- Sr3BeN2O (110) surface (space group P4/mmm), 13.2 Å film: r²SCAN+rVV10 theoretical direct band gap 1.317 eV